Calculated properties

Task: estimate the r²SCAN result for a Zr<sub>5</sub>RuCo<sub>4</sub>(110) slab (space group P4/mmm, #123) (film thickness 9.0 Å).
Answer: surface energy 2.02 J/m²

Q: What does HSE give for V<sub>Ru</sub>[0] in YRuGa (space group P-6m2, #187) (supercell of 36 atoms)?
A: The density of states within about 0.4 eV of the Fermi level is 0.547 states/eV per atom.

Q: What does mBEEF give for Te<sub>P</sub> in MgP<sub>2</sub>H<sub>10</sub>O<sub>10</sub> (space group P-1, #2) (1 of 4 replaced)?
A: The calculated widest gap near the Fermi level is 2.474 eV and the calculated gap between filled and empty levels is 1.558 eV.

Q: What does GGA-PBEsol give for Ti<sub>5</sub>TaSb<sub>2</sub> (space group P-4m2, #115)?
A: The volume is 17.2 Å³ per atom.